Simulation summary

r2SCAN+rVV10 run on GaAlP2 in #8 (remark: doubtful: it includes the strain energy of another functional's geometry) finished: enthalpy of formation = -0.6 eV per atom
SevenNet-0 (machine-learned potential) run on alpha-cristobalite-like CO2 in P41212, neutral C vacancy, 24-atom cell, O-rich finished: E_form = 4.4 eV
PET-OMAD-S (machine-learned potential) run on HgZn3S2Se2 in Cm finished: G_VRH = 25.05 GPa, Hill-averaged Young's modulus = 66.53 GPa, isotropic Poisson ratio (VRH) = 0.328
PBE+D3(BJ) run on Bi2SbTe3 in #156, neutral Te monovacancy (site 3 of 6), supercell of 36 atoms finished: average outward movement of the atoms coordinating the defect site = -0.184 Å, maximum displacement of a host atom from its unrelaxed position = 0.299 Å
PBEsol run on Zn6Se3TeS2 in #3 finished: hole eff. mass (directional harmonic avg.) = 0.356 mₑ, G_VRH = 34.88 GPa, Hill-averaged Young's modulus = 90.21 GPa, maximum zone-centre phonon frequency ω_max of the modelled cell = 295.6 cm⁻¹, excess enthalpy over a mechanical mixture of P2 Zn2SeTe and P2 Zn2SeS = 13.35 meV per atom, isotropic Poisson ratio (VRH) = 0.293
r²SCAN run on PbZnCu2S4 in #82 finished: N(E) within ~0.2 eV of E_F = 0.309 states/eV per atom
r²SCAN run on lithium fluoride (LiF) in #225, (110) surface plane, film thickness 4.3 Å finished: ionization energy = 7.2 eV; vs experiment: LiF (Fm-3m): ionisation energy 12 eV (approximate value, top of F 2p valence band)
HSE06@PBE run on chalcopyrite silver aluminum selenide, (110) surface plane, film thickness 6.3 Å finished: ionization energy = 6.5 eV
SCAN run on TaVO4 in #109 finished: net magnetization = 0.3 μ_B/atom
r²SCAN run on MoRu in P-6m2, neutral Ru vacancy, under +1.2% of biaxial strain in the (0001) plane, 36-atom cell, Mo-rich finished: E_form = 3.0 eV
r2SCAN+rVV10 run on Co2Fe2Mn in #71, (001) surface plane, film thickness 18.4 Å (remark: doubtful) finished: WF = 4.6 eV
Stillinger-Weber (force field) run on Cd3SSeTe in #8 (remark: without LO-TO splitting) finished: maximum zone-center phonon frequency (no LO-TO splitting) = 354 cm⁻¹
PBE run on lithium osmate (LiOsO3) in #167, (11-20) surface plane, film thickness 5.1 Å finished: N(E) within ~0.2 eV of E_F = 0.633 states/eV per atom
PBEsol run on AlGa3Sb4 in #156, (11-20) surface plane, film thickness 10.8 Å finished: calculated band-gap energy = 0.9 eV
PBE run on ε-Cu3Sn in Pmmn finished: N(E) within ~0.2 eV of E_F = 0.268 states/eV per atom
PBE+D3(BJ) run on WSeTe in #164, two-dimensional structure, 1 monolayer (remark: doubtful) finished: ionization energy = 4.6 eV